PBEsol+DMFT predicts that Co3Al2Si (cobalt aluminum silicide) (P4/mmm, no. 123) has a maximum long-time d-shell magnetic moment in the paramagnetic phase of 0.268 μB, a highest instantaneous on-site magnetic moment of the d electrons of 1.325 μB and an effective mass enhancement of 1.530. PBEsol+DMFT predicts that Ti5MnPt6 (Immm) has a maximum long-time d-shell magnetic moment in the paramagnetic phase of 3.453 μB and a highest instantaneous on-site magnetic moment of the d electrons of 3.638 μB. HSE06 gives Sr2MnPt3Si4 (C222) a DOS within ~0.4 eV of E_F of 0.347 states/eV per atom, a spin polarization P close to the Fermi level of 6.03 % and a largest atomic spin magnetic moment of 4.136 μB. r2SCAN predicts that the (110) surface of TaNbCrRu (P4mm) (6.6 Å film) has a workfunction of 4.48 eV.